TASK on r²SCAN geometries gives 4H-SiC (P63mc) with a substitutional V concentration of 1.3×10²¹/cm³ (2.78% of Si lattice sites) (periodically repeated neutral dopants, k site coordinated by 4 C, r2SCAN lattice constants of the pristine host, site symmetry m, no SOC) (remark: not checked against measurements; another form is close in energy, and other methods may prefer it) a computed mean energy of the second-lowest majority-spin in-gap impurity band relative to the VBM of 1.98 eV, a computed bottom of the second-lowest in-gap impurity band in the majority-spin channel, referenced to the valence band maximum of 1.89 eV, a computed E_top − E_VBM of the second-lowest majority-spin impurity band in the gap of 2.05 eV, an occupation of the second majority-spin in-gap impurity band counted up from the lowest of 0.0 %, a second-lowest majority-spin in-gap impurity-band weight on V of 85 % and a 2nd-lowest majority-spin in-gap IB weight on V's neighbors of 3 %.
TASK on r²SCAN geometries gives β-Ga₂O₃:Mn (C2/m) with [Mn] = 1.6×10²¹ cm⁻³ (4.17% of the Ga sites) (ordered neutral dopants, site CN = 6 (O neighbors), undoped-host lattice (r2SCAN), site sym. m, w/o SOC) (remark: not checked against measurements; another form is close in energy, and other methods may prefer it) a computed mean energy of the second-lowest majority-spin in-gap impurity band relative to the VBM of 1.72 eV, a computed bottom of the second-lowest in-gap impurity band in the majority-spin channel, referenced to the valence band maximum of 1.65 eV, a computed E_top − E_VBM of the second-lowest majority-spin impurity band in the gap of 1.78 eV, an occupation of the second majority-spin in-gap impurity band counted up from the lowest of 100 %, a second-lowest majority-spin in-gap impurity-band weight on Mn of 57 % and a 2nd-lowest majority-spin in-gap IB weight on Mn's neighbors of 36 %.
HSE06 on r²SCAN geometries predicts that thallium-doped diamond (Fd-3m, 1.56% of C sites substituted, 2.8×10²¹ cm⁻³) (periodic charge-neutral doping, pristine r2SCAN lattice constants, SOC not included) (remark: not checked against measurements; the valence band edge is ill-defined) has a computed mean energy of the second-lowest majority-spin in-gap impurity band relative to the VBM of 0.91 eV, a computed bottom of the second-lowest in-gap impurity band in the majority-spin channel, referenced to the valence band maximum of 0.73 eV, a computed E_top − E_VBM of the second-lowest majority-spin impurity band in the gap of 1.22 eV, an occupation of the second majority-spin in-gap impurity band counted up from the lowest of 100 %, a second-lowest majority-spin in-gap impurity-band weight on Tl of 25 % and a 2nd-lowest majority-spin in-gap IB weight on Tl's neighbors of 35 %.
LAK on r²SCAN geometries gives O-substituted BAs (F-43m, As-site dopant fraction 6.25%, dopant concentration 2.3×10²¹ cm⁻³) (neutral dopants in a periodic supercell, undoped r2SCAN lattice parameters, C_2v site symmetry, without SOC) (remark: not checked against measurements; the valence band edge is ill-defined) a computed mean energy of the second-lowest majority-spin in-gap impurity band relative to the VBM of 0.78 eV, a computed bottom of the second-lowest in-gap impurity band in the majority-spin channel, referenced to the valence band maximum of 0.55 eV, a computed E_top − E_VBM of the second-lowest majority-spin impurity band in the gap of 1.08 eV, an occupation of the second majority-spin in-gap impurity band counted up from the lowest of 0.0 %, a second-lowest majority-spin in-gap impurity-band weight on O of 4 % and a 2nd-lowest majority-spin in-gap IB weight on O's neighbors of 54 %.